First-principles data

C22H12S2 (P1)
functional: r²SCAN+rVV10
mean Bader basin volume V_Bader of C: 10.8 Å3
mean Bader basin volume V_Bader of H: 6.5 Å3
mean Bader basin volume V_Bader of S: 23.7 Å3

Ba2CaGa2 (R-3m)
functional: r²SCAN
remark: metallic, and in good metals electrons carry most of the heat
K/μ: 2.11
longitudinal speed of sound: 2.86 km/s
transverse wave speed cT: 1.54 km/s
average speed of sound: 1.72 km/s
ΘD: 158 K
κL,min: 0.31 W m⁻¹ K⁻¹

Sn3GeO5 (P21)
functional: r²SCAN
stiffness coefficient c44: 25.8 GPa
stiffness coefficient c55: 22.0 GPa
stiffness coefficient c66: 35.6 GPa
stiffness coefficient c15: 1.0 GPa
stiffness coefficient c25: -2.2 GPa
stiffness coefficient c35: -4.4 GPa

La7Rh5 (C2/m)
functional: r²SCAN
interband contribution to ε2 at 3 eV: 15
interband contribution to ε2 at 5 eV: 7.4

La10Ge3Te3 (P-62m)
functional: r²SCAN
dNN(La–Ge): 3.14 Å
nearest-neighbour spacing d(La–La): 3.19 Å
dNN(La–Te): 3.19 Å

Y2Pt6GaB (R-3m)
functional: r²SCAN
unscreened Drude ħω_p: 3.03 eV
unscreened plasma energy (minimum over polarisation directions): 2.79 eV
solar absorptance αs (opaque): 44 %
visible light transmittance of a 10 nm film: 20 %
hyperbolic bandwidth: 0.00 eV
mean imaginary part of the interband dielectric function from 800 to 2500 nm: 33

HfTiBi4 (I422)
functional: r²SCAN+rVV10
dNN(Hf–Ti): 3.01 Å
dNN(Ti–Bi): 3.06 Å

Bi4FeAl7O18 (P2)
functional: r²SCAN+U
K/μ: 1.58
longitudinal speed of sound: 5.88 km/s
transverse wave speed cT: 3.44 km/s
average speed of sound: 3.82 km/s
ΘD: 494 K
κL,min: 1.3 W m⁻¹ K⁻¹